Calculated properties

[transition-state theory on rev-vdW-DF2//r2SCAN+rVV10] amorphous Al2O3 with 7.2 OH per nm², reaction Mo(CO)6 → Mo(CO)5* + CO at a full inhibitor layer of octylphosphonic acid (bound by OctPO3H2 → OctPO3H2*; 4.5 per nm²), less one molecule per cell,, 1.11 nm² cell, gas at 10 Pa (remark: not checked against measurements; a higher saddle may lie on the way; an unconfirmed saddle; one patch of a glass that a learned potential made; the reference layer relaxed to a lower form; the separated products may be too high; the slab has a lower form; with estimated vibrations): log10 of the net turnover frequency in s⁻¹ at 150 °C, neglecting competing reactions = -26.1, log10 of the net turnover frequency in s⁻¹ at 250 °C, neglecting competing reactions = -21.2, log10 of the net turnover frequency in s⁻¹ at 350 °C, neglecting competing reactions = -17.8
[transition-state theory on rev-vdW-DF2//r2SCAN+rVV10] bare W(110) surface, reaction [C4H9S]* + MoCp2H2 → H* + [C4H9S]MoH(C5H5)2 (MoCp2H2 = bis(cyclopentadienyl)dihydridomolybdenum) at a full inhibitor layer of butanethiol (bound by BuSH → C4H9S* + ½ H2; 6.1 per nm²), 10 Pa gas pressure, 1.48 nm² cell (remark: not checked against measurements; from a constrained structure, not a true saddle; the final products' energy is unknown; with estimated vibrations): log10 of the net turnover frequency in s⁻¹ at 150 °C, neglecting competing reactions = -74.1, log10 of the net turnover frequency in s⁻¹ at 250 °C, neglecting competing reactions = -60.1, log10 of the net turnover frequency in s⁻¹ at 350 °C, neglecting competing reactions = -50.6
[transition-state theory on HSE06-D3(BJ)//r2SCAN+rVV10] amorphous HfO2 with 6.7 OH per nm², reaction HfCl4 → HfCl3* + Cl* at a full inhibitor layer of FC6H4NH2 (bound by FC6H4NH2 + OH* → C6H5NF* + H2O; 3.3 per nm²), 1.19 nm² cell, gas at 10 Pa (remark: not checked against measurements; from a constrained structure, not a true saddle; one patch of a glass that a learned potential made; the top may be a constrained point on the way into the layer; the top of the way in, as none of the reaction's own was located; with estimated vibrations): log10 of the net turnover frequency in s⁻¹ at 150 °C, neglecting competing reactions = -2.1, log10 of the net turnover frequency in s⁻¹ at 250 °C, neglecting competing reactions = -1.8, log10 of the net turnover frequency in s⁻¹ at 350 °C, neglecting competing reactions = -1.7
[transition-state theory on optB88-vdW//r2SCAN+rVV10] bare Cu(111) surface, reaction [C2H5S]* + Ru(EtCp)2 → EtCp* + [C2H5S]Ru(EtCp) (Ru(EtCp)2 = bis(ethylcyclopentadienyl)ruthenium) at a full inhibitor layer of ethanethiol (bound by EtSH → C2H5S* + ½ H2; 6.1 per nm²), 10 Pa gas pressure, 1.48 nm² cell (remark: not checked against measurements; a higher saddle may lie on the way; a surface atom is drawn up, over an unknown barrier; an inhibitor lifts off the surface, over an unknown barrier; from a constrained structure, not a true saddle; with estimated vibrations): log10 of the net turnover frequency in s⁻¹ at 150 °C, neglecting competing reactions = -38.8, log10 of the net turnover frequency in s⁻¹ at 250 °C, neglecting competing reactions = -30.7, log10 of the net turnover frequency in s⁻¹ at 350 °C, neglecting competing reactions = -25.3